DFT results

r2SCAN predicts that hexagonal LaPd3Au2 [#191] has an Im ε_inter at ħω = 3 eV of 10 and an Im ε_inter at ħω = 5 eV of 6.1.
r2SCAN gives monoclinic Cu2AuGe4 [#12] a plasma energy ħω_p of 7.46 eV, an rms band velocity at the Fermi level of 10.0 ×10⁵ m/s, a resistivity–mean free path product (ρλ) of 9.51 ×10⁻¹⁶ Ω m², a minimum plasma frequency of 7.00 eV, a ħω_p (max) of 7.70 eV and a ρ × λ (best axis) of 9.00 ×10⁻¹⁶ Ω m².
r2SCAN gives tetragonal FrClO4 [#137] an energy above hull (E_hull) of 21 meV per atom, a mass density of 4.17 g/cm³ and a SOC-corrected formation energy of -0.719 eV per atom.
r2SCAN predicts that monoclinic K3SnF9 [#15] has a number of electrons in occupied 3p states per K atom of 6.0, a DOS-weighted average of E − E_VBM over occupied K 3p states of -8.82 eV, a number of electrons in occupied 5s states per Sn atom of 0.5, a DOS-weighted average of E − E_VBM over occupied Sn 5s states of -4.85 eV, a number of electrons in occupied 5p states per Sn atom of 0.7 and a DOS-weighted average of E − E_VBM over occupied Sn 5p states of -2.58 eV.
r2SCAN gives orthorhombic dicobalt arsenide (Co2As) [#38] an avg. Bader vol. (Co) of 10.7 Å^3 and an avg. Bader vol. (As) of 14.8 Å^3.
r²SCAN+rVV10 predicts that monoclinic NaPbYO3 [#11] has a number of electrons in occupied 2p states per O atom of 5.0 and a DOS-weighted average of E − E_VBM over occupied O 2p states of -1.83 eV.
r2SCAN predicts that V4Mn5Fe [P4/mmm] has a maximum ρλ over the transport axes of 35.6 ×10⁻¹⁶ Ω m² and a spin polarization P of the electric current of 16 %.
r2SCAN gives orthorhombic Ti3InC [#63] a mean Bader charge on titanium atoms of 1.23 e, a mean Bader charge on indium atoms of -1.46 e and a mean Bader charge on carbon atoms of -2.24 e.